Computed values

[PET-MAD (a learned potential)] oxygen on a monolayer of Ti on Ir on Pt(111) at +0.6% strain: ΔE_ads(O, θ = 1/4 ML) = -6.95 eV, oxygen adsorption energy for the coverage step from 1/4 to 1/2 ML = -6.70 eV, adsorption energy of oxygen on increasing the coverage from 1/2 to 1 ML = -6.01 eV, perpendicular O vibrational frequency at 1/4 ML = 513 cm-1
[PET-MAD (a learned potential)] Ga diffusion path Ge–O–Si⁴⁺ across bridge 1 (∠Si–O–Si = 125°) in -1.2%-strained Si(110)/SiO₂ interface model A with Ge substituting for Si³⁺ and a net charge of +1: net energy change on hopping = 1.44 eV, E_m = 1.56 eV
[r²SCAN (VASP, relaxed)] sample 2 of the contact of amorphous Ti₀.₆₂Si₀.₃₈ on silicon with Si replaced by Sb at plane 3, site 4 (4 Si neighbours): segregation energy ΔE_seg vs. bulk = -0.64 eV, Φ_Bn shift = -0.120 eV, volume expansion caused by the dopant = 6.15 Å3
[r²SCAN (VASP, relaxed)] amorphous Ti₀.₅₀(Si,Ge)0.50 contact to Si₀.₅Ge₀.₅ with Ge replaced by S in the film (site 15 of wide sample 7, neighbors: 5 Ti, 1 Ge): segregation energy ΔE_seg vs. bulk = -3.15 eV, Φ_Bn shift = -0.0181 eV, volume expansion caused by the dopant = 1.59 Å3